Simulation summary

amorphous indium gallium oxide with an atomic In:Ga ratio of 1:1, O atom (bonded to 1 In and 2 Ga at 1.90 to 2.13 Å), sample 5, generated by quenching, no defect introduced by LAK on r²SCAN geometries (remark: such values missed their lab check; a learned potential made the glass) → C_Q (e²qQ/h) of ¹⁷O 3.68 MHz
amorphous InGaZnO4 (cooled at 3 K/ps), O atom (bonded to 2 In, 1 Ga and 1 Zn; 3.27 Å from the defect) at an O vacancy holding one H (charge +1; as H on metal; the missing O was bonded to 1 In, 1 Ga and 1 Zn; nearest metals Zn at 1.8 Å, In at 2.0 Å, Ga at 2.5 Å, Ga at 3.3 Å and In at 3.7 Å) by LAK on r²SCAN geometries (remark: such values missed their lab check; a learned potential made the glass) → C_Q (e²qQ/h) of ¹⁷O 1.31 MHz
amorphous indium gallium oxide with an atomic In:Ga ratio of 1:5, O atom (bonded to 3 Ga; 2.59 Å from the defect) at an O vacancy holding one H (charge -1; as H on metal; the missing O was bonded to 3 Ga; nearest metals Ga at 1.4 Å, Ga at 1.9 Å, Ga at 2.0 Å, Ga at 3.2 Å and Ga at 3.5 Å) by HSE06 on r²SCAN geometries (remark: such values missed their lab check; a learned potential made the glass; metals trap two of the electrons, and in HSE06 such forms are almost never as stable as charge +1) → C_Q (e²qQ/h) of ¹⁷O 6.40 MHz
amorphous In-Ga oxide (In:Ga = 2:1), O atom (bonded to 4 In; 2.86 Å from the defect) at interstitial H (charge -1; as a hydroxyl; nearest metals In at 2.6 Å, In at 2.6 Å, Ga at 2.8 Å, Ga at 2.9 Å and In at 2.9 Å) by HSE06 on r²SCAN geometries (remark: such values missed their lab check; a learned potential made the glass; it may ionize in a larger cell; metals trap two of the electrons, and in HSE06 such forms are almost never as stable as charge +1; includes a lasting rearrangement of the glass) → C_Q (e²qQ/h) of ¹⁷O 1.99 MHz
amorphous Ga-Zn oxide (Ga:Zn = 1:2), O atom (bonded to 4 Zn; to 1 Ga and 3 Zn without the defect; 2.36 Å from the defect) at an O vacancy with one H 3.9 Å away (charge -1; as H on metal; the missing O was bonded to 1 Ga and 3 Zn; the metals nearest to the vacant site are Zn at 1.5 Å, Zn at 1.6 Å, Zn at 1.8 Å, Zn at 2.0 Å and Zn at 3.3 Å) by LAK on r²SCAN geometries (remark: such values missed their lab check; a learned potential made the glass; metals trap two of the electrons, and in HSE06 such forms are almost never as stable as charge +1) → C_Q (e²qQ/h) of ¹⁷O -1.57 MHz
amorphous Ga-Zn oxide (Ga:Zn = 5:1), O atom (bonded to 3 Ga; 2.43 Å from the defect) at an O vacancy holding one H (charge +1; as H on metal; the missing O was bonded to 3 Ga; nearest metals Ga at 1.8 Å, Ga at 1.8 Å, Ga at 2.0 Å, Zn at 2.9 Å and Ga at 3.0 Å) by DFT (r2SCAN) (remark: such values missed their lab check; a learned potential made the glass) → C_Q (e²qQ/h) of ¹⁷O 4.60 MHz, electric-field-gradient (EFG) asymmetry η 0.37
amorphous gallium zinc oxide with an atomic Ga:Zn ratio of 2:1, O atom (bonded to 1 Ga and 2 Zn; 3.27 Å from the defect) at an O vacancy (charge 0; the missing O was bonded to 3 Ga; nearest metals Ga at 1.5 Å, Ga at 1.9 Å, Ga at 2.2 Å, Ga at 3.1 Å and Zn at 3.4 Å) by HSE06 on r²SCAN geometries (remark: such values missed their lab check; a learned potential made the glass; includes a lasting rearrangement of the glass) → C_Q (e²qQ/h) of ¹⁷O 4.57 MHz
amorphous indium zinc oxide with an atomic In:Zn ratio of 1:5, O atom (bonded to 4 Zn; 3.35 Å from the defect) at an O vacancy with one H 2.3 Å away (charge -1; as H on metal; the missing O was bonded to 1 In and 4 Zn; the metals nearest to the vacant site are Zn at 1.5 Å, Zn at 1.7 Å, Zn at 2.0 Å, Zn at 2.4 Å and In at 2.4 Å) by HSE06 on r²SCAN geometries (remark: such values missed their lab check; a learned potential made the glass; it may ionize in a larger cell; metals trap two of the electrons, and in HSE06 such forms are almost never as stable as charge +1) → C_Q (e²qQ/h) of ¹⁷O -3.13 MHz
amorphous gallium zinc oxide with an atomic Ga:Zn ratio of 1:5, O atom (bonded to 4 Zn; 3.09 Å from the defect) at an O vacancy holding one H (charge +1; as H on metal; the missing O was bonded to 1 Ga and 3 Zn; nearest metals Ga at 1.7 Å, Zn at 2.0 Å, Zn at 2.3 Å, Zn at 2.4 Å and Zn at 3.4 Å) by HSE06 on r²SCAN geometries (remark: such values missed their lab check; a learned potential made the glass; the sign means little, as η is near 1) → C_Q (e²qQ/h) of ¹⁷O -1.33 MHz
amorphous gallium zinc oxide with an atomic Ga:Zn ratio of 1:1, O atom (bonded to 2 Ga and 1 Zn; 3.13 Å from the defect) at an O vacancy (charge 0; the missing O was bonded to 2 Ga and 1 Zn; nearest metals Ga at 1.5 Å, Ga at 1.7 Å, Ga at 3.5 Å, Ga at 3.6 Å and Zn at 3.6 Å) by HSE06 on r²SCAN geometries (remark: such values missed their lab check; a learned potential made the glass; includes a lasting rearrangement of the glass) → C_Q (e²qQ/h) of ¹⁷O 5.45 MHz
a-InGaZnO (In:Ga:Zn = 3:2:1), O atom (bonded to 4 In; 2.83 Å from the defect) at an O vacancy holding one H (charge +1; as H on metal; the missing O was bonded to 3 In; nearest metals In at 2.0 Å, In at 2.5 Å, In at 3.2 Å, In at 3.3 Å and Ga at 3.5 Å) by HSE06 on r²SCAN geometries (remark: such values missed their lab check; a learned potential made the glass) → C_Q (e²qQ/h) of ¹⁷O -3.03 MHz
a-InGaZnO (In:Ga:Zn = 2:1:3), O atom (bonded to 2 In, 1 Ga and 1 Zn; 3.12 Å from the defect) at interstitial H (charge -1; as a hydroxyl; nearest metals Zn at 2.3 Å, Zn at 2.4 Å, Zn at 2.5 Å, Zn at 2.6 Å and In at 2.8 Å) by LAK on r²SCAN geometries (remark: such values missed their lab check; a learned potential made the glass; metals trap two of the electrons, and in HSE06 such forms are almost never as stable as charge +1; includes a lasting rearrangement of the glass) → C_Q (e²qQ/h) of ¹⁷O 2.45 MHz